{"formula": "Mn_Ni substitutional defect at the NiAl(110)/Ru(0001) coincidence-lattice interface", "case": "interfacial solute density of one atom per 0.93 nm², 8:15 surface cells in coincidence at 30°, ruthenium layer strained by -0.2% and -2.2%", "xc": "DFT-r2SCAN", "remark": "not checked against measurements; an idealized interface, with no sites tried inside the Ru; the conductor would break within itself first", "ΔE_seg (substitutional in bulk NiAl → Ru fracture surface, negative means binding) [eV]": -0.17}
{"formula": "Cl on Ni sites at the coincidence-matched interface of N-terminated wurtzite AlN(000-1) with NiAl(110)", "case": "area per solute 0.93 nm², supercell with 8:11 surface cells, rotation angle 12.4°, in-plane strains in AlN of 3.7% and -2.7%", "xc": "DFT-r2SCAN", "remark": "not checked against measurements; an idealized interface, with no sites tried inside the AlN; a lower, rearranged form isn't counted; the conductor would break within itself first", "EFS^seg, bulk NiAl substitutional site to NiAl fracture surface (negative if bound) [eV]": -5.58}